compound & symmetry & method & computed E$_{gap}$ [eV] \\
\hline
Ca1 O6 Sr3 Ti1 & #107 & DFT (r2SCAN) & 2.48 \\